Computed values

| crystal | case | method | remark | result |
|---|---|---|---|---|
| Si–As bond breaking in the As-doped Si model cluster SiF$_3$–AsH$_2$ by HF$_2$⁻ in water | extra explicit waters: 3, etchant: 1 M, mechanism: associative, path: alternative to the lowest found | LC-ωPBE-D3(BJ)/SMD//B3LYP-D4 | this method missed its lab check; rough, as a constrained structure stands in for a saddle | effective activation Gibbs energy at 25 °C (maximum rise above the lowest preceding minimum, reactants included) 34.2 kJ/mol |
| Zr–O bond cleavage in Zr(OH)$_3$-OZr(OH)$_3$ (a cluster model of ZrO$_2$) by H$_3$PO$_4$ in aqueous solution | 6 additional explicit water molecules, 1 M etchant, pathway in which the metal first binds the incoming group | ωB97M-V/C-PCM//B3LYP-D4 | this method missed its lab check; the metal has fewer neighbors than in many solids, so may react far more easily than its film; the metal may hold too few waters; ωB97M-V's barriers on metals are below measured ones; forms with a further bridge, which can be much lower, were left out | Gibbs energy of activation at 25 °C taken as the largest increase from the reactants or any preceding minimum on or off the reaction path 83.0 kJ/mol; log10 of the Eyring rate constant per bond (s⁻¹) at 25 °C and 1 M etchant -1.7 |
| the aqueous cleavage of the Si-N bond of SiF3-NHSiH3 (a cluster model of silicon nitride) by HF | 4 further explicit waters, etchant at 1 mol/L, an alternative to the lowest path found, associative path | r2SCAN-D4/SMD//B3LYP-D4 | this method missed its lab check; ωB97M-V's Si-N barriers are far below those from measured etch rates | effective activation Gibbs energy at 25 °C (maximum rise above the lowest preceding minimum, reactants included) 41.7 kJ/mol |
| Si-N cleavage reaction in the SiN_x wet etch by aqueous HF (model cluster Si(NH$_2$)$_2$(OH)-NHSiH$_3$) | 1 M etchant, 4 more waters treated explicitly, associative channel | r2SCAN-D4/SMD//B3LYP-D4 | this method missed its lab check; probably overstates the barrier, as another protonated group would leave first; ωB97M-V's Si-N barriers are far below those from measured etch rates | effective activation Gibbs energy at 25 °C (maximum rise above the lowest preceding minimum, reactants included) 45.4 kJ/mol; log10 of the Eyring rate constant per bond (s⁻¹) at 25 °C and 1 M etchant 4.8 |
| aqueous etch step in which water, assisted by NH$_3$, cleaves the Si-Si bond of the Si cluster model SiH$_2$F-SiH$_3$ | extra explicit waters: 3, etchant: 1 M, mechanism: associative, path: alternative to the lowest found | ωB97M-V/SMD//B3LYP-D4 | this method missed its lab check | effective activation Gibbs energy at 25 °C (maximum rise above the lowest preceding minimum, reactants included) 44.0 kJ/mol |
| the aqueous cleavage of the Si-N bond of Si(NHSiH3)(NH2)2-NH2 (a cluster model of silicon nitride) by H3PO4 with H3O⁺ | 3 further explicit waters, etchant at 1 mol/L, its parts already together, an alternative to the lowest path found, associative path | r2SCAN-D4/SMD//B3LYP-D4 | this method missed its lab check; ωB97M-V's Si-N barriers are far below those from measured etch rates | effective activation Gibbs energy at 25 °C (maximum rise above the lowest preceding minimum, reactants included) 40.2 kJ/mol |
| HF$_2$⁻-driven scission of the Ge–O bond of Ge(GeH$_3$)$_3$–OGeH$_3$, a cluster model of native germanium oxide, in aqueous solution | 1 M etchant, 3 more waters treated explicitly, associative channel | LC-ωPBE-D3(BJ)/SMD//B3LYP-D4 | this method missed its lab check | effective activation Gibbs energy at 25 °C (maximum rise above the lowest preceding minimum, reactants included) 64.1 kJ/mol; log10 of the Eyring rate constant per bond (s⁻¹) at 25 °C and 1 M etchant 1.6 |
| the aqueous cleavage of the Si-N bond of Si(NHSiH3)(NH2)2-NH2 (a cluster model of silicon nitride) by H2PO4⁻ | 3 further explicit waters, etchant at 1 mol/L, an alternative to the lowest path found, associative path | LC-ωPBE-D3(BJ)/SMD//B3LYP-D4 | this method missed its lab check; ωB97M-V's Si-N barriers are far below those from measured etch rates | effective activation Gibbs energy at 25 °C (maximum rise above the lowest preceding minimum, reactants included) 24.6 kJ/mol |
| aqueous Zr(OH)F$_2$-OZr(OH)$_3$ + OH⁻ reaction (Zr–O cleavage, ZrO$_2$ cluster model) | 3 additional explicit water molecules, 1 M etchant, hydrolysis | ωB97M-V/SMD//B3LYP-D4 | this method missed its lab check; the metal has fewer neighbors than in many solids, so may react far more easily than its film; the metal may hold too few waters; ωB97M-V's barriers on metals are below measured ones; forms with a further bridge, which can be much lower, were left out | effective activation Gibbs energy at 25 °C (maximum rise above the lowest preceding minimum, reactants included) 62.4 kJ/mol; log10 of the Eyring rate constant per bond (s⁻¹) at 25 °C and 1 M etchant 1.9 |
| Si-H bond scission in SiH$_2$(NH$_2$)-H by OH⁻ in aqueous solution, as a model of hydrogen-rich nitride or polysilazane | extra explicit waters: 3, etchant: 1 M, mechanism: associative, path: alternative to the lowest found | LC-ωPBE-D3(BJ)/SMD//B3LYP-D4 | this method missed its lab check | effective activation Gibbs energy at 25 °C (maximum rise above the lowest preceding minimum, reactants included) 67.4 kJ/mol |
| Si-H bond of Si(SiH$_3$)F$_2$-H, a model cluster for silicon, oxidized by aqueous H$_2$O$_2$ in the presence of HCl | nonconcerted oxidation, 3 additional explicit H₂O, 1 M preformed etchant complex | r2SCAN-D4/SMD//B3LYP-D4 | this method missed its lab check | effective activation Gibbs energy at 25 °C (maximum rise above the lowest preceding minimum, reactants included) 56.9 kJ/mol; log10 of the pseudo-first-order Eyring rate constant per bond in s⁻¹ at 25 °C and 1 mol/L preassociated etchant 2.8 |
| cleavage of Si-C in Si(OH)$_3$-C$_6$H$_5$(aq) under acid hydrolysis by H$_3$O⁺, cluster model of an as-deposited or plasma-exposed low-k dielectric film | direct reaction in 1 M etchant without forming an adduct, 3 extra explicit solvent waters | ωB97M-V/SMD//B3LYP-D4 | this method missed its lab check; probably too high, as the hydronium must stay beside the bond | effective activation Gibbs energy at 25 °C (maximum rise above the lowest preceding minimum, reactants included) 129.8 kJ/mol; log10 of the Eyring rate constant per bond (s⁻¹) at 25 °C and 1 M etchant -10.0; log10 of the bimolecular Eyring rate constant per bond (L mol⁻¹ s⁻¹, 25 °C, dilute limit) -10.0 |